At the HSE06+D3(BJ) level, Au$_4$H$_4$Se$_3$S [Cm, monoclinic] (remark: doubtful: the cell and its end members may not have kept one structure) shows a mixing energy relative to AuHS and AuHSe in the Aem2 structure of 2.868 meV per atom.